Calculated properties

1. Si in Fd-3m, ordered alloy with Ge on 1 of 16 Si sites, neutral Si15Ge cell of symmetry F-43m, in shear on (111) along [11-2], other stresses relaxed: r2SCAN shortest interatomic distance d(Si–Ge) at the highest stress for pairs that were neighbours before straining 2.38 angstrom, maximum Si–Ge bond length at peak stress (bonds as defined in the unstrained crystal) 2.48 angstrom, shortest Si–Si bond length at peak stress among bonds present in the unstrained crystal 2.33 angstrom, d_max(Si–Si) at peak stress over the neighbour pairs of the undeformed lattice 2.43 angstrom